r²SCAN predicts that Ag₈Sn₃ in P2₁/m has a net magnetic moment μ of 0.00 μ_B/atom.